Simulation summary

Q: What does DFT-PBE give for HfO4Sn [I41/amd]?
A: The lowest optical phonon frequency at Γ (imaginary shown as negative) is 75.20 cm-1, the one-third of the trace of the high-frequency dielectric tensor is 4.886, the directionally averaged long-wavelength refractive index is 2.210 and the Δn (ne − no) is 0.232.

Q: What does DFT-PBE give for Ti2RuIrO8 [Cmm2] (-2% uniaxial strain along [010])?
A: The longest Ti bond length in the first coordination shell is 2.059 Å and the mean transverse normal strain is 0.552 %.